Relaxed structures from a DFT study of these cases:
- bis(ethylcyclopentadienyl)ruthenium adsorbed on a full inhibitor layer of 3-hexyne (bound by hexyne + H* → C6H11*; 2.8 per nm²) on Cu2O(100) with 5.6 bridging OH per nm² (a model of copper's native oxide)
- the reaction Ru(EtCp)2 → C14H17Ru* + H* (by C-H scission, and then H2O leaves to the gas; Ru(EtCp)2 = bis(ethylcyclopentadienyl)ruthenium) at a full inhibitor layer of 3-hexyne (bound by hexyne + H* → C6H11*; 2.8 per nm²) on Cu2O(100) with 5.6 bridging OH per nm² (a model of copper's native oxide)
- the reaction O-[C6H11]* + Ru(EtCp)2 → O-Ru(EtCp)* + [C6H11]EtCp (Ru(EtCp)2 = bis(ethylcyclopentadienyl)ruthenium) at a full inhibitor layer of 3-hexyne (bound by hexyne + H* → C6H11*; 2.8 per nm²) on Cu2O(100) with 5.6 bridging OH per nm² (a model of copper's native oxide)
- bis(ethylcyclopentadienyl)ruthenium adsorbed on a full inhibitor layer of 3-hexyne (bound by hexyne + H* → C6H11*; 2.8 per nm²), less one molecule per cell, on Cu2O(100) with 5.6 bridging OH per nm² (a model of copper's native oxide)
- the reaction Ru(EtCp)2 → C14H17Ru* + H* (by C-H scission, and then H2O leaves to the gas; Ru(EtCp)2 = bis(ethylcyclopentadienyl)ruthenium) at a full inhibitor layer of 3-hexyne (bound by hexyne + H* → C6H11*; 2.8 per nm²), less one molecule per cell, on Cu2O(100) with 5.6 bridging OH per nm² (a model of copper's native oxide)
- the reaction O-[C6H11]* + Ru(EtCp)2 → O-Ru(EtCp)* + [C6H11]EtCp (Ru(EtCp)2 = bis(ethylcyclopentadienyl)ruthenium) at a full inhibitor layer of 3-hexyne (bound by hexyne + H* → C6H11*; 2.8 per nm²), less one molecule per cell, on Cu2O(100) with 5.6 bridging OH per nm² (a model of copper's native oxide)

They can include metastable forms and reference structures, such as a clean host or a free molecule. Learned potentials proposed many of the starting structures, and made any amorphous part.

A slab (C38Cu64H72O39Ru), relaxed in r2SCAN+rVV10 with the first 56 atoms held:
214
Lattice="11.9648 0 0 0 11.9648 0 0 0 32.5" pbc="T T F"
H 2.984 0.804 6.008
H 8.967 0.816 6.012
H 5.975 3.802 6.002
H 11.955 3.81 6.005
H 2.991 6.791 6.003
H 8.97 6.787 6
H 5.982 9.79 6.003
H 11.963 9.783 6.015
O 5.976 2.989 6.521
O 11.957 2.994 6.521
O 2.989 5.976 6.522
O 8.971 5.975 6.521
O 5.98 8.975 6.521
O 11.962 8.967 6.53
O 2.984 11.954 6.526
O 8.966 11.963 6.525
Cu 1.565 0.014 7.71
Cu 4.402 0.014 7.711
Cu 7.549 0.019 7.711
Cu 10.384 0.017 7.71
Cu 1.411 3.013 7.706
Cu 4.558 3.011 7.706
Cu 7.394 3.013 7.707
Cu 10.54 3.014 7.707
Cu 1.57 6.001 7.707
Cu 4.406 5.999 7.708
Cu 7.552 5.999 7.706
Cu 10.388 6.001 7.708
Cu 1.416 8.988 7.714
Cu 4.563 8.997 7.707
Cu 7.397 8.995 7.708
Cu 10.542 8.988 7.713
O 5.975 0.001 8.656
O 2.984 2.989 8.651
O 8.967 2.991 8.653
O 5.98 5.982 8.652
O 11.962 5.983 8.652
O 2.992 8.972 8.655
O 8.968 8.971 8.656
O 11.957 11.963 8.655
Cu 2.983 1.487 9.713
Cu 5.978 1.505 9.71
Cu 8.969 1.488 9.714
Cu 11.959 1.503 9.708
Cu 2.985 4.491 9.708
Cu 5.98 4.481 9.716
Cu 8.97 4.493 9.71
Cu 11.96 4.482 9.714
Cu 2.989 7.469 9.715
Cu 5.978 7.486 9.708
Cu 8.969 7.469 9.718
Cu 11.961 7.485 9.71
Cu 2.986 10.476 9.71
Cu 5.977 10.463 9.717
Cu 8.969 10.476 9.71
Cu 11.958 10.46 9.715
O 2.906 0.001 10.808
O 0.092 2.989 10.781
O 5.881 2.989 10.77
O 2.875 5.987 10.797
O 9.138 5.979 10.796
O 5.992 8.967 10.794
O 11.955 8.964 10.79
O 8.983 11.96 10.778
Cu 7.434 2.976 11.744
Cu 10.545 2.939 11.816
Cu 4.424 6.036 11.782
Cu 7.581 5.975 11.773
Cu 7.521 8.949 11.837
Cu 4.467 9.032 11.841
Cu 4.426 11.946 11.833
Cu 7.456 11.93 11.793
Cu 10.45 0.031 11.876
Cu 1.414 0.071 11.888
Cu 4.429 3.033 11.892
Cu 1.556 3.088 11.889
Cu 10.489 8.936 11.891
Cu 1.455 9.079 11.884
Cu 10.568 5.833 11.968
Cu 1.477 5.853 11.995
O 8.967 2.951 12.745
O 6.003 5.982 12.717
O 5.954 11.928 12.843
O 2.961 9.182 12.911
O 11.901 0.1 12.983
O 3.005 3.216 13.031
O 8.997 8.933 12.955
O 0.039 5.624 13.129
Cu 6.103 1.572 13.717
Cu 6.012 4.417 13.683
Cu 8.949 4.51 13.714
Cu 6.14 7.502 13.73
Cu 8.846 1.428 13.761
Cu 0.038 7.335 13.804
Cu 6.111 10.328 13.771
Cu 11.795 10.418 13.795
Cu 8.858 10.554 13.83
Cu 2.422 1.743 13.943
Cu 8.889 7.385 13.937
Cu 3.084 7.624 13.861
Cu 11.715 1.698 13.989
Cu 3.282 4.789 13.956
Cu 11.765 4.027 14.123
Cu 3.576 10.478 14.12
O 11.945 8.88 14.838
O 5.994 2.997 14.877
O 6.326 8.886 14.929
O 8.616 0.05 14.969
O 8.853 5.86 14.992
O 1.811 0.462 15.113
H 4.292 0.706 15.059
O 3.363 6.268 15.096
H 6.786 3.101 15.425
H 5.594 8.801 15.563
C 4.023 11.741 15.583
H 9.289 0.085 15.659
C 11.522 2.803 15.728
H 11.045 1.798 15.825
C 2.622 11.655 15.776
H 8.648 3.589 15.871
H 11.281 5.999 15.898
H 10.13 10.295 15.909
H 10.716 3.466 16.074
H 3.422 3.703 16.11
H 5.522 4.988 16.06
C 11.492 8.758 16.121
H 6.04 11.25 16.079
H 1.638 2.462 16.187
C 8.33 5.586 16.221
C 4.035 6.474 16.259
H 1.893 9.722 16.26
H 3.443 8.467 16.438
H 1.23 7.554 16.509
C 8.244 4.296 16.603
H 6.942 7.132 16.58
H 8.603 7.618 16.629
C 10.546 9.571 16.608
C 5.076 11.342 16.592
C 0.756 2.876 16.684
C 1.886 10.719 16.707
H 0.845 11.043 16.668
C 4.753 5.278 16.786
H 1 3.925 16.865
C 11.45 6.359 16.918
C 0.225 7.692 16.92
C 4.022 7.664 16.892
H 7.913 1.64 17.018
C 3.828 4.102 17.044
C 7.924 6.824 16.963
H 4.87 10.355 17.008
H 5.535 1.369 17.273
H 10.472 6.455 17.388
H 4.354 3.283 17.535
H 0.044 5.593 17.456
H 7.946 9.809 17.451
C 5.228 0.413 17.704
H 2.99 4.413 17.671
H 5.271 5.548 17.705
H 6.573 3.632 17.788
C 7.671 3.641 17.826
H 8.741 11.335 17.81
H 10.828 0.823 17.876
C 8.174 2.204 17.92
C 0.664 2.152 18.008
H 9.259 2.201 18.034
H 0.346 8.041 17.951
C 10.037 9.602 18.017
C 8.675 10.286 18.113
H 4.29 0.574 18.238
C 2.328 10.647 18.16
C 4.587 7.887 18.267
H 3.29 10.161 18.29
H 5.991 0.106 18.423
C 11.7 1.146 18.425
H 5.525 7.35 18.388
H 9.967 8.587 18.42
H 4.848 8.94 18.402
C 7.907 6.781 18.485
H 2.379 11.638 18.601
H 7.931 4.179 18.737
H 1.588 10.078 18.728
H 10.748 10.131 18.67
H 7.741 1.676 18.771
H 7.16 6.094 18.882
H 8.871 6.482 18.896
H 7.679 7.774 18.873
C 1.665 2.228 19.039
H 2.519 2.885 19.037
H 10.122 4.912 19.011
H 8.287 10.266 19.133
H 0.864 5.959 19.318
H 3.45 6.379 19.324
H 2.662 7.951 19.27
C 3.628 7.456 19.378
C 0.153 0.609 19.683
C 10.443 4.462 19.937
Ru 11.733 2.715 19.972
C 1.357 1.277 20.063
H 11.618 11.795 20.239
H 8.852 2.929 20.345
H 11.051 7.464 20.255
C 0.611 5.923 20.379
H 4.025 7.69 20.369
C 9.778 3.401 20.63
H 0.7 8.088 20.622
C 11.639 4.791 20.655
C 0.007 7.264 20.807
H 1.548 5.749 20.914
H 1.938 1.091 20.954
C 10.563 3.061 21.771
C 11.705 3.917 21.786
H 11.726 7.258 21.87
H 10.335 2.289 22.491
H 0.534 3.91 22.519

A slab (C38Cu64H74O40Ru), relaxed in r2SCAN+rVV10 with the first 56 atoms held:
217
Lattice="11.9648 0 0 0 11.9648 0 0 0 32.5" pbc="T T F"
H 2.984 0.804 6.008
H 8.967 0.816 6.012
H 5.975 3.802 6.002
H 11.955 3.81 6.005
H 2.991 6.791 6.003
H 8.97 6.787 6
H 5.982 9.79 6.003
H 11.963 9.783 6.015
O 5.976 2.989 6.521
O 11.957 2.994 6.521
O 2.989 5.976 6.522
O 8.971 5.975 6.521
O 5.98 8.975 6.521
O 11.962 8.967 6.53
O 2.984 11.954 6.526
O 8.966 11.963 6.525
Cu 1.565 0.014 7.71
Cu 4.402 0.014 7.711
Cu 7.549 0.019 7.711
Cu 10.384 0.017 7.71
Cu 1.411 3.013 7.706
Cu 4.558 3.011 7.706
Cu 7.394 3.013 7.707
Cu 10.54 3.014 7.707
Cu 1.57 6.001 7.707
Cu 4.406 5.999 7.708
Cu 7.552 5.999 7.706
Cu 10.388 6.001 7.708
Cu 1.416 8.988 7.714
Cu 4.563 8.997 7.707
Cu 7.397 8.995 7.708
Cu 10.542 8.988 7.713
O 5.975 0.001 8.656
O 2.984 2.989 8.651
O 8.967 2.991 8.653
O 5.98 5.982 8.652
O 11.962 5.983 8.652
O 2.992 8.972 8.655
O 8.968 8.971 8.656
O 11.957 11.963 8.655
Cu 2.983 1.487 9.713
Cu 5.978 1.505 9.71
Cu 8.969 1.488 9.714
Cu 11.959 1.503 9.708
Cu 2.985 4.491 9.708
Cu 5.98 4.481 9.716
Cu 8.97 4.493 9.71
Cu 11.96 4.482 9.714
Cu 2.989 7.469 9.715
Cu 5.978 7.486 9.708
Cu 8.969 7.469 9.718
Cu 11.961 7.485 9.71
Cu 2.986 10.476 9.71
Cu 5.977 10.463 9.717
Cu 8.969 10.476 9.71
Cu 11.958 10.46 9.715
O 2.893 0.001 10.813
O 0.107 2.987 10.778
O 5.899 2.989 10.768
O 2.835 5.984 10.801
O 9.161 5.98 10.791
O 6.002 8.97 10.79
O 11.942 8.963 10.792
O 9.021 11.961 10.78
Cu 7.464 3 11.724
Cu 4.43 6.045 11.712
Cu 7.596 5.998 11.75
Cu 10.578 2.962 11.836
Cu 7.533 8.957 11.831
Cu 4.463 9.09 11.808
Cu 7.487 11.946 11.787
Cu 4.433 11.96 11.814
Cu 10.484 0.033 11.894
Cu 1.411 0.055 11.917
Cu 4.44 2.936 11.878
Cu 1.553 3.016 11.907
Cu 10.477 8.924 11.897
Cu 1.439 9.105 11.886
Cu 1.437 5.816 12.011
Cu 10.576 5.815 11.977
O 8.988 3.029 12.736
O 6.003 6.031 12.665
O 5.969 11.949 12.819
O 2.957 9.247 12.888
O 11.914 0.071 13.035
O 3.015 3.055 13.027
O 8.99 8.933 12.97
O 0.012 5.585 13.169
Cu 6.078 4.457 13.623
Cu 8.897 1.496 13.737
Cu 6.151 1.584 13.7
Cu 8.937 4.558 13.748
Cu 6.148 7.543 13.7
Cu 3.456 4.688 13.754
Cu 3.301 7.689 13.767
Cu 6.136 10.363 13.757
Cu 11.726 10.383 13.829
Cu 8.885 10.591 13.791
Cu 11.82 7.289 13.867
Cu 11.696 1.73 13.979
Cu 8.861 7.399 13.979
Cu 2.343 1.703 14.055
Cu 3.575 10.519 14.115
Cu 11.846 4.018 14.369
O 6.048 3.038 14.818
O 3.663 6.228 14.841
O 8.7 0.103 14.93
O 11.783 8.846 14.894
O 6.367 8.921 14.912
O 8.779 5.882 15.048
H 4.253 0.723 15.119
H 1.782 5.84 15.135
O 1.759 0.45 15.274
H 6.815 3.161 15.398
H 9.418 0.132 15.575
O 1.273 5.185 15.64
H 5.651 8.866 15.563
C 4.006 11.733 15.607
C 2.61 11.617 15.841
H 11.14 1.594 15.867
C 11.484 2.654 15.875
H 8.642 3.602 15.895
H 4.257 4.203 15.939
H 9.857 10.229 15.878
H 1.944 4.601 16.009
H 6.022 11.211 16.121
H 10.588 3.206 16.188
H 10.904 6.093 16.249
C 4.034 6.286 16.159
C 11.315 8.788 16.179
C 8.232 5.576 16.258
H 3.606 8.307 16.273
H 1.583 2.515 16.541
H 2.21 9.603 16.474
C 8.186 4.279 16.625
H 6.778 7.069 16.586
H 1.02 7.551 16.63
C 10.326 9.58 16.614
H 0.891 10.737 16.633
C 5.055 11.339 16.622
C 4.483 4.96 16.701
H 5.577 4.96 16.746
H 8.422 7.606 16.717
C 3.994 7.451 16.825
C 1.966 10.623 16.779
H 7.927 1.611 16.968
C 0.602 2.78 16.964
C 7.754 6.785 17.003
C 0.04 7.782 17.055
H 4.82 10.371 17.076
H 5.523 1.389 17.228
C 11.187 6.505 17.219
H 0.657 3.825 17.269
H 7.704 9.726 17.453
C 5.212 0.451 17.695
H 11.75 5.739 17.749
H 8.435 11.304 17.688
H 6.527 3.531 17.792
C 7.623 3.578 17.829
H 10.272 6.706 17.773
C 8.17 2.157 17.886
H 10.664 0.632 18.049
H 9.254 2.185 17.999
C 3.899 4.496 18.033
H 0.218 8.231 18.038
C 9.801 9.645 18.018
H 2.815 4.639 18.067
C 8.414 10.281 18.073
H 4.273 0.635 18.22
C 0.476 1.982 18.246
H 4.103 3.431 18.16
C 4.379 7.667 18.256
H 4.898 8.63 18.344
C 2.294 10.831 18.253
H 5.97 0.17 18.43
C 7.662 6.697 18.521
H 9.76 8.646 18.465
H 3.286 10.471 18.522
H 2.228 11.882 18.513
C 11.512 0.965 18.629
H 5.109 6.921 18.564
H 7.758 1.593 18.723
H 10.486 10.221 18.656
H 7.863 4.101 18.754
H 4.323 5.018 18.89
H 6.917 5.975 18.853
H 7.381 7.67 18.926
H 2.413 8.327 18.903
H 1.564 10.305 18.871
H 8.613 6.411 18.973
H 9.973 4.777 19.125
H 8.031 10.318 19.096
C 3.198 7.649 19.229
C 1.438 2.078 19.313
H 2.281 2.751 19.333
H 2.765 6.652 19.285
H 0.76 5.655 19.52
C 11.897 0.435 19.902
C 10.239 4.318 20.065
Ru 11.48 2.541 20.173
H 3.509 7.946 20.234
C 1.113 1.119 20.324
H 10.992 7.301 20.254
H 8.587 2.833 20.411
H 11.392 11.611 20.44
C 0.448 5.692 20.566
C 9.513 3.28 20.734
H 0.648 7.855 20.696
C 11.411 4.616 20.835
C 11.861 7.084 20.879
H 1.668 0.938 21.233
H 1.345 5.501 21.163
C 10.234 2.927 21.914
H 11.545 7.153 21.922
C 11.398 3.751 21.976
H 9.95 2.168 22.627
H 0.192 3.725 22.744

A slab (C38Cu64H72O39Ru), relaxed in r2SCAN+rVV10 with the first 56 atoms held:
214
Lattice="11.9648 0 0 0 11.9648 0 0 0 32.5" pbc="T T F"
H 2.984 0.804 6.008
H 8.967 0.816 6.012
H 5.975 3.802 6.002
H 11.955 3.81 6.005
H 2.991 6.791 6.003
H 8.97 6.787 6
H 5.982 9.79 6.003
H 11.963 9.783 6.015
O 5.976 2.989 6.521
O 11.957 2.994 6.521
O 2.989 5.976 6.522
O 8.971 5.975 6.521
O 5.98 8.975 6.521
O 11.962 8.967 6.53
O 2.984 11.954 6.526
O 8.966 11.963 6.525
Cu 1.565 0.014 7.71
Cu 4.402 0.014 7.711
Cu 7.549 0.019 7.711
Cu 10.384 0.017 7.71
Cu 1.411 3.013 7.706
Cu 4.558 3.011 7.706
Cu 7.394 3.013 7.707
Cu 10.54 3.014 7.707
Cu 1.57 6.001 7.707
Cu 4.406 5.999 7.708
Cu 7.552 5.999 7.706
Cu 10.388 6.001 7.708
Cu 1.416 8.988 7.714
Cu 4.563 8.997 7.707
Cu 7.397 8.995 7.708
Cu 10.542 8.988 7.713
O 5.975 0.001 8.656
O 2.984 2.989 8.651
O 8.967 2.991 8.653
O 5.98 5.982 8.652
O 11.962 5.983 8.652
O 2.992 8.972 8.655
O 8.968 8.971 8.656
O 11.957 11.963 8.655
Cu 2.983 1.487 9.713
Cu 5.978 1.505 9.71
Cu 8.969 1.488 9.714
Cu 11.959 1.503 9.708
Cu 2.985 4.491 9.708
Cu 5.98 4.481 9.716
Cu 8.97 4.493 9.71
Cu 11.96 4.482 9.714
Cu 2.989 7.469 9.715
Cu 5.978 7.486 9.708
Cu 8.969 7.469 9.718
Cu 11.961 7.485 9.71
Cu 2.986 10.476 9.71
Cu 5.977 10.463 9.717
Cu 8.969 10.476 9.71
Cu 11.958 10.46 9.715
O 0.091 2.991 10.779
O 5.927 2.99 10.771
O 2.866 5.983 10.791
O 9.105 5.981 10.8
O 0.002 8.966 10.792
O 5.987 8.967 10.795
O 2.9 11.962 10.81
O 8.985 11.959 10.778
Cu 7.472 2.985 11.759
Cu 10.556 2.962 11.826
Cu 4.399 6.008 11.797
Cu 7.55 5.974 11.787
Cu 7.517 8.957 11.837
Cu 4.424 11.944 11.831
Cu 7.46 11.937 11.797
Cu 10.447 0.05 11.882
Cu 1.401 0.077 11.886
Cu 1.555 3.014 11.89
Cu 4.47 2.961 11.881
Cu 10.502 8.949 11.898
Cu 4.469 9.016 11.851
Cu 1.466 9.076 11.893
Cu 1.459 5.853 11.979
Cu 10.544 5.863 11.962
O 5.971 5.969 12.738
O 8.996 2.981 12.777
O 5.955 11.937 12.842
O 8.998 8.96 12.947
O 2.97 9.145 12.93
O 11.892 0.15 12.993
O 3.028 3.03 13.001
O 0.018 5.679 13.116
Cu 6.142 1.574 13.724
Cu 6.016 4.412 13.707
Cu 8.961 4.548 13.728
Cu 6.113 7.489 13.744
Cu 8.878 1.454 13.783
Cu 0.081 7.394 13.791
Cu 2.95 7.541 13.82
Cu 6.113 10.331 13.757
Cu 11.834 10.468 13.807
Cu 8.871 10.574 13.834
Cu 3.1 4.636 13.886
Cu 8.879 7.419 13.934
Cu 2.404 1.596 13.953
Cu 11.776 1.778 13.976
Cu 3.583 10.432 14.143
Cu 11.895 4.103 14.159
O 0.053 8.932 14.846
O 6.047 2.993 14.892
O 6.298 8.89 14.925
O 8.651 0.069 14.979
H 4.273 0.673 15.022
O 8.857 5.903 14.997
O 3.095 6.118 15.012
O 1.793 0.35 15.178
H 6.848 3.113 15.425
H 5.55 8.838 15.539
C 4.047 11.715 15.579
H 9.331 0.096 15.663
H 11.225 1.88 15.832
C 11.695 2.889 15.755
C 2.657 11.59 15.828
H 8.725 3.635 15.901
H 11.271 6.056 15.861
H 10.187 10.346 15.906
H 4.027 4.148 16.008
H 10.888 3.536 16.132
C 11.536 8.796 16.117
H 6.087 11.272 16.055
H 1.803 2.471 16.244
C 8.326 5.624 16.22
C 3.798 6.236 16.176
H 3.437 8.276 16.291
H 5.469 4.973 16.508
H 1.245 7.557 16.51
H 2.155 9.637 16.533
C 8.276 4.336 16.613
H 6.874 7.115 16.557
H 8.513 7.671 16.601
C 10.586 9.608 16.6
C 5.132 11.393 16.58
C 0.927 2.926 16.724
C 4.385 4.945 16.669
C 3.926 7.433 16.778
C 2.021 10.674 16.846
H 0.951 10.868 16.779
H 1.213 3.966 16.911
C 11.439 6.395 16.889
C 7.867 6.854 16.945
C 0.242 7.713 16.913
H 7.978 1.676 17.048
H 5.568 1.476 17.098
H 4.941 10.438 17.075
H 10.458 6.505 17.349
H 0.011 5.607 17.418
H 7.98 9.881 17.42
C 5.293 0.548 17.607
H 10.878 0.946 17.8
H 6.605 3.651 17.79
C 7.701 3.679 17.835
H 8.802 11.383 17.822
C 8.23 2.254 17.943
H 0.362 8.052 17.948
C 0.749 2.208 18.047
H 5.141 8.643 18.042
C 10.059 9.619 18.003
H 9.314 2.274 18.056
C 4.081 4.549 18.11
C 4.596 7.692 18.091
C 8.711 10.329 18.099
H 4.366 0.73 18.152
H 4.322 3.493 18.249
H 6.078 0.309 18.328
H 3.023 4.694 18.336
H 5.359 6.938 18.273
C 2.469 10.847 18.292
C 11.723 1.237 18.404
H 9.962 8.597 18.382
C 7.848 6.83 18.467
H 3.465 10.453 18.482
H 2.453 11.894 18.575
H 7.945 4.228 18.744
H 10.774 10.116 18.675
H 7.81 1.727 18.802
H 4.659 5.114 18.84
H 7.559 7.814 18.841
H 7.139 6.108 18.871
H 8.827 6.593 18.884
H 1.769 10.327 18.95
H 10.135 5.027 18.996
C 1.686 2.241 19.137
H 2.79 8.386 19.081
H 8.312 10.294 19.115
H 2.568 2.853 19.188
H 0.89 6.023 19.269
C 3.636 7.731 19.283
H 3.237 6.738 19.483
C 0.082 0.677 19.679
C 10.458 4.573 19.919
Ru 11.727 2.799 19.973
C 1.284 1.298 20.134
H 4.136 8.091 20.186
H 11.489 11.876 20.195
C 0.663 5.988 20.337
H 11.165 7.591 20.262
H 8.839 3.079 20.353
C 9.777 3.532 20.624
C 11.662 4.887 20.628
H 0.85 8.142 20.588
H 1.606 5.773 20.847
C 0.127 7.349 20.788
H 1.812 1.078 21.05
C 10.559 3.19 21.767
C 11.715 4.025 21.77
H 11.874 7.347 21.858
H 10.315 2.436 22.499
H 0.541 4.017 22.505

A slab (C32Cu64H64O40Ru), relaxed in r2SCAN+rVV10 with the first 56 atoms held:
201
Lattice="11.9648 0 0 0 11.9648 0 0 0 30" pbc="T T F"
H 2.984 0.804 6.008
H 8.967 0.816 6.012
H 5.975 3.802 6.002
H 11.955 3.81 6.005
H 2.991 6.791 6.003
H 8.97 6.787 6
H 5.982 9.79 6.003
H 11.963 9.783 6.015
O 5.976 2.989 6.521
O 11.957 2.994 6.521
O 2.989 5.976 6.522
O 8.971 5.975 6.521
O 5.98 8.975 6.521
O 11.962 8.967 6.53
O 2.984 11.954 6.526
O 8.966 11.963 6.525
Cu 1.565 0.014 7.71
Cu 4.402 0.014 7.711
Cu 7.549 0.019 7.712
Cu 10.384 0.017 7.71
Cu 1.411 3.013 7.706
Cu 4.558 3.011 7.706
Cu 7.394 3.013 7.707
Cu 10.54 3.014 7.707
Cu 1.57 6.001 7.707
Cu 4.406 5.999 7.709
Cu 7.552 5.999 7.706
Cu 10.388 6.001 7.708
Cu 1.416 8.988 7.714
Cu 4.563 8.997 7.707
Cu 7.397 8.995 7.708
Cu 10.542 8.988 7.713
O 5.975 0.001 8.656
O 2.984 2.989 8.651
O 8.967 2.991 8.653
O 5.98 5.982 8.652
O 11.962 5.983 8.652
O 2.992 8.972 8.655
O 8.968 8.971 8.656
O 11.957 11.963 8.655
Cu 2.983 1.487 9.713
Cu 5.978 1.505 9.71
Cu 8.969 1.488 9.714
Cu 11.959 1.503 9.708
Cu 2.985 4.491 9.708
Cu 5.98 4.481 9.716
Cu 8.97 4.493 9.71
Cu 11.96 4.482 9.714
Cu 2.989 7.469 9.715
Cu 5.978 7.486 9.708
Cu 8.969 7.469 9.718
Cu 11.961 7.485 9.71
Cu 2.986 10.476 9.71
Cu 5.977 10.463 9.717
Cu 8.969 10.476 9.71
Cu 11.958 10.46 9.715
O 2.968 0.002 10.811
O 0.033 2.989 10.777
O 6.018 2.988 10.784
O 3.001 5.982 10.785
O 8.955 5.978 10.794
O 0.052 8.967 10.794
O 5.937 8.967 10.791
O 8.914 11.962 10.786
Cu 1.545 3.013 11.819
Cu 10.495 2.973 11.823
Cu 7.465 8.932 11.815
Cu 10.418 11.891 11.84
Cu 4.458 0 11.88
Cu 4.553 2.965 11.878
Cu 7.514 2.973 11.85
Cu 4.461 5.938 11.894
Cu 7.458 5.928 11.871
Cu 1.517 5.986 11.862
Cu 10.46 5.983 11.856
Cu 10.515 8.929 11.855
Cu 4.469 9.033 11.901
Cu 1.509 9.054 11.92
Cu 1.465 11.941 11.87
Cu 7.417 11.946 11.864
O 3.041 3.043 12.896
O 9.018 2.97 12.905
O 5.957 5.832 12.943
O 0.012 5.972 12.906
O 8.977 8.93 12.857
O 11.917 11.821 12.903
O 2.996 9.16 12.997
O 5.936 11.957 12.964
Cu 8.944 1.378 13.827
Cu 11.716 1.469 13.778
Cu 11.895 4.389 13.831
Cu 2.912 4.627 13.825
Cu 8.962 7.362 13.83
Cu 2.874 7.533 13.843
Cu 0.13 7.566 13.825
Cu 6.095 10.324 13.831
Cu 8.866 10.546 13.753
Cu 6.212 1.551 13.903
Cu 6.191 4.306 13.937
Cu 9.01 4.534 13.867
Cu 6.154 7.403 13.855
Cu 11.841 10.28 13.902
Cu 2.434 1.758 14.034
Cu 3.449 10.452 14.266
O 11.612 2.934 14.925
O 8.939 5.955 15.038
O 2.828 6.07 15.003
O 6.372 8.861 14.955
O 8.748 11.924 15.002
O 0.145 8.913 15.13
H 4.288 0.574 15.229
O 6.299 2.915 15.156
O 1.772 0.761 15.434
H 9.596 9.441 15.515
H 0.307 2.791 15.616
H 7.153 2.916 15.612
H 9.735 5.992 15.584
H 5.697 8.798 15.644
H 9.481 11.888 15.631
C 3.869 11.662 15.749
H 4.394 4.186 16.02
C 2.492 11.854 16.045
H 9.746 2.378 16.211
H 11.928 5.768 16.23
C 3.525 6.103 16.177
H 3.591 8.177 16.201
C 11.335 8.524 16.201
H 1.834 3.966 16.266
C 10.04 8.847 16.316
H 5.747 10.821 16.347
H 11.729 11.405 16.469
C 3.899 7.27 16.732
C 3.797 4.75 16.752
C 4.807 11.127 16.817
H 7.606 5.27 16.876
H 1.839 10.015 16.884
H 1.199 7.794 16.989
C 2.544 3.946 17.098
H 8.424 7.709 17.114
H 7.762 10.126 17.092
C 1.795 11.079 17.141
C 11.709 6.227 17.203
C 0.132 7.704 17.206
C 9.782 2.187 17.273
H 2.799 2.903 17.299
H 4.389 10.23 17.286
H 5.609 1.077 17.407
H 10.65 6.081 17.433
C 9.126 8.488 17.441
C 0.358 11.513 17.381
H 8.211 0.628 17.601
H 5.942 3.282 17.637
H 4.418 4.856 17.638
H 0.299 0.592 17.691
C 5.133 0.213 17.877
H 11.403 3.579 17.94
C 7.466 4.901 17.884
C 8.326 9.695 17.923
C 8.988 1.256 18.012
H 2.045 4.356 17.978
H 0.314 5.681 17.957
C 4.591 7.456 18.049
H 5.338 8.254 17.958
H 2.384 11.186 18.058
C 10.67 2.827 18.191
H 11.935 8.116 18.208
H 11.861 10.898 18.155
C 6.581 3.853 18.291
H 5.158 6.563 18.324
H 9.697 8.068 18.274
H 8.992 10.468 18.31
H 4.232 0.565 18.388
H 5.82 11.783 18.63
H 7.622 9.419 18.712
Ru 8.603 3.255 18.756
H 3.04 8.71 18.926
C 8.138 5.373 19.054
H 8.87 6.164 19.09
C 3.619 7.817 19.178
H 2.91 7.001 19.34
C 9.38 1.312 19.39
C 10.423 2.291 19.491
C 6.687 3.681 19.71
H 3.934 3.503 19.776
H 5.755 1.804 20.056
H 4.145 8.008 20.116
C 7.658 4.626 20.173
H 7.787 0.25 20.293
H 10.937 2.574 20.398
C 8.844 0.454 20.493
C 5.833 2.781 20.541
H 9.348 11.444 20.459
C 4.432 3.364 20.739
H 4.48 4.338 21.229
H 7.965 4.755 21.2
H 3.809 2.704 21.347
H 6.31 2.614 21.511
C 9.012 1.055 21.882
H 8.592 2.062 21.917
H 10.066 1.125 22.159
H 8.513 0.444 22.635
